Computed values

Formula	Symmetry	Method	Result
Mg6RuTe2	P-62m	r²SCAN	DOS at EF with SOC 0.20 per eV per atom
CaAu2Sn	Fm-3m	r²SCAN	⟨V_Bader⟩(Ca) 12.6 Å3; ⟨V_Bader⟩(Au) 25.8 Å3; ⟨V_Bader⟩(Sn) 22.2 Å3
Ni(NH3)4(SCN)2	C2/m	r2SCAN+rVV10	electron DOS mass mde 4.2 m_e; effective density of states in the conduction band at 300 K 2.1e+20 per cm³; gap to the next-higher conduction band in the same spin channel 0.04 eV; exchange splitting between the conduction band minima of the two spin channels 0.55 eV; mh 15 m_e; DOS effective mass m*_DOS (holes) 12 m_e
SrScPuO6	P-31c	r2SCAN+U	unsigned quadrupole coupling constant (QCC) of Sc 10.1 MHz; highest ν_NQR(Sc) 2.17 MHz; principal EFG component Vzz at the O site 4.86 ×10²¹ V/m²; quadrupole asymmetry parameter for oxygen 0.09; unsigned quadrupole coupling constant (QCC) of O 3.01 MHz; highest ν_NQR(O) 0.901 MHz
Li2Rh3B2	Pbam	r²SCAN	⟨V_Bader⟩(Li) 3.2 Å3; ⟨V_Bader⟩(Rh) 18.4 Å3; ⟨V_Bader⟩(B) 7.7 Å3
GeO2	R32	r²SCAN	principal EFG component Vzz at the Ge site 2.77 ×10²¹ V/m²; quadrupole asymmetry parameter for germanium 0.15; unsigned quadrupole coupling constant (QCC) of Ge 13.1 MHz; highest ν_NQR(Ge) 2.18 MHz
ordered ZnGeAs0.5P1.5	C2	GW (G0W0@r2SCAN)	calculated minimum direct energy gap 1.97 eV; quasiparticle weight at the valence band maximum 0.77; quasiparticle weight at the conduction band minimum 0.78; bandgap calculated with spin–orbit coupling (SOC) 1.86 eV; calculated lowest direct energy gap with spin–orbit effects 1.95 eV
ScHfCu4	F-43m	r²SCAN	absorption cross section per unit volume of a small sphere in water from 400 to 700 nm 19 μm²/μm³; absorption cross section per unit volume of a small sphere in water from 700 to 1350 nm 6.2 μm²/μm³